formula, symmetry, case, method, remark, result
Ti2Pd5Cu, I4/mmm, -, r2SCAN meta-GGA, -, density of states within about 0.4 eV of the Fermi level 0.769 states/eV per atom; spin polarisation near the Fermi level 54.58 %; largest spin moment on one atom 0.501 μB
Ti2SiN, P63/mmc, "neutral Ti vacancy, 32-atom cell", r2SCAN meta-GGA, -, density of states within about 0.4 eV of the Fermi level 0.408 states/eV per atom
Cu3SbS4, Pmn21, "Fe substituting for Cu (site 1 of 2), 1 in 12", HSE12s, doubtful: the cell isn't fully relaxed, density of states within about 0.4 eV of the Fermi level 0.177 states/eV per atom; spin polarisation near the Fermi level 30.02 %; net spin moment of the cell 3.02 μB; largest spin moment on one atom 3.635 μB
Ba₄Mg₃Zn, P4/mmm, "In incorporated on the Zn sublattice (In_Zn), sublattice concentration 1/4", HISS, -, density of states within about 0.4 eV of the Fermi level 0.782 states/eV per atom
NbRuCu4, F-43m, "Pd substituting for Ru, 25% Pd", GGA-PBEsol, -, density of states within about 0.4 eV of the Fermi level 0.515 states/eV per atom
Sc₂Co₃Ga, R3̄m, "neutral O interstitial (Oᵢ), periodic cell with 24 atoms", r2SCAN+rVV10, -, density of states within about 0.4 eV of the Fermi level 0.734 states/eV per atom; spin polarisation near the Fermi level -33.19 %; net spin moment of the cell 11.86 μB; largest spin moment on one atom 1.556 μB
BaAuIn3, I4mm, "neutral In vacancy (4-fold site), 25-atom cell", GGA-PBEsol, -, density of states within about 0.4 eV of the Fermi level 0.457 states/eV per atom
MgNiP, P6₃/mmc, "B incorporated on the P sublattice (B_P), sublattice concentration 1/8", HSE06 hybrid DFT, -, density of states within about 0.4 eV of the Fermi level 0.361 states/eV per atom
V₃Mo, Fm3̄m, -, mBEEF, -, density of states within about 0.4 eV of the Fermi level 1.396 states/eV per atom
Sc₄SeS₃, Cmmm, "Br incorporated on the S sublattice (Br_S) (site 1 of 2), sublattice concentration 1/12", SOGGA, -, density of states within about 0.4 eV of the Fermi level 0.552 states/eV per atom
Ca₂Mg₃Pd, R3̄m, "Zn incorporated on the Mg sublattice (Zn_Mg), 16.7% Zn doping", WC, -, density of states within about 0.4 eV of the Fermi level 0.621 states/eV per atom
Sr₄CaB₃N₆, Im3̄m, "C incorporated on the N sublattice (C_N), sublattice concentration 1/12", r2SCAN meta-GGA, -, density of states within about 0.4 eV of the Fermi level 0.319 states/eV per atom
Pd₆ZnIn₅, C2/m, -, r2SCAN+SOC, -, density of states within about 0.4 eV of the Fermi level 0.323 states/eV per atom
Pt₂CuAl, Pmmm, -, r2SCAN meta-GGA, -, density of states within about 0.4 eV of the Fermi level 0.233 states/eV per atom; shear modulus (Hill average) 81.31 GPa; Young's modulus (Hill average) 216.7 GPa; Poisson's ratio (Hill average) 0.333; longitudinal speed of sound in a polycrystal 4.727 km/s; transverse speed of sound in a polycrystal 2.367 km/s
Zr2TiSi2, P4/mbm, "Sc substituting for Ti, 1 in 6", HSEsol, -, density of states within about 0.4 eV of the Fermi level 0.633 states/eV per atom
V₄W₅, I4/mmm, -, DFT-LDA, -, density of states within about 0.4 eV of the Fermi level 0.772 states/eV per atom
Au3Cu, C2/m, -, HSE06 hybrid DFT, -, density of states within about 0.4 eV of the Fermi level 0.244 states/eV per atom
Al₈C₃N₄, R3̄m, "Br incorporated on the N sublattice (Br_N) (site 2 of 2), 25% Br doping", r2SCAN meta-GGA, -, density of states within about 0.4 eV of the Fermi level 0.108 states/eV per atom
Ta₂Nb₂V₃C₇, R3̄m, "Si incorporated on the C sublattice (Si_C) (next to 6 V), 14.3% Si doping", HSE03, -, density of states within about 0.4 eV of the Fermi level 0.445 states/eV per atom
Pt₃Cu₂Al₃, P4mm, -, DFT-LDA, -, density of states within about 0.4 eV of the Fermi level 0.369 states/eV per atom
Nb4AlC3, P63/mmc, "Co substituting for Al, 25% Co", DFT-LDA, -, density of states within about 0.4 eV of the Fermi level 0.378 states/eV per atom; spin polarisation near the Fermi level -4.91 %; net spin moment of the cell 0.638 μB; largest spin moment on one atom 0.645 μB
W₂Fe₃Si, P6₃/mmc, -, r2SCAN meta-GGA, -, density of states within about 0.4 eV of the Fermi level 0.479 states/eV per atom; spin polarisation near the Fermi level 11.25 %; largest spin moment on one atom 2.549 μB
TiClI₂, Ama2, -, r2SCAN meta-GGA, -, density of states within about 0.4 eV of the Fermi level 0.464 states/eV per atom; spin polarisation near the Fermi level 93.59 %; largest spin moment on one atom 0.884 μB
PdNb₂Se₆, C2/m, -, TM, -, density of states within about 0.4 eV of the Fermi level 0.222 states/eV per atom
La₂MnPt₃As₄, P4̄m2, -, HSE06 hybrid DFT, not the ground state, density of states within about 0.4 eV of the Fermi level 0.232 states/eV per atom; spin polarisation near the Fermi level 5.71 %; largest spin moment on one atom 4.288 μB
Ge6C, R3m, "neutral C interstitial, 42-atom cell", r2SCAN meta-GGA, -, density of states within about 0.4 eV of the Fermi level 0.070 states/eV per atom
Cu₂ZnGeS₂Te₂, Fmm2, "Bi incorporated on the Ge sublattice (Bi_Ge), sublattice concentration 1/4", HSE06 hybrid DFT, -, density of states within about 0.4 eV of the Fermi level 0.189 states/eV per atom
SnPtS₃Te, Cm, "As incorporated on the Te sublattice (As_Te) (site 1 of 2), sublattice concentration 1/4", rVV10, -, density of states within about 0.4 eV of the Fermi level 0.296 states/eV per atom
VSn₃S₄Se₄, P2/m, "Te incorporated on the S sublattice (Te_S) (next to 3 Sn), sublattice concentration 1/8", rVV10, -, density of states within about 0.4 eV of the Fermi level 0.357 states/eV per atom; spin polarisation near the Fermi level 10.77 %; net spin moment of the cell 0.637 μB; largest spin moment on one atom 0.583 μB
Zr4AuGaN2, P-6m2, "neutral Ga-on-Zr antisite (site 1 of 2), 32-atom cell", HSE06 hybrid DFT, -, density of states within about 0.4 eV of the Fermi level 0.348 states/eV per atom
Nb5Ge3, Fmmm, "Be substituting for Ge (10-fold site), 1 in 12", GGA-PBEsol, -, density of states within about 0.4 eV of the Fermi level 0.397 states/eV per atom
NbW₃Mo₈, Cmmm, "vanadium incorporated on the Mo sublattice (next to 6 Mo and 2 Nb), 4.17% V doping", r2SCAN+D3(BJ)-ATM+SOC, doubtful, density of states within about 0.4 eV of the Fermi level 0.471 states/eV per atom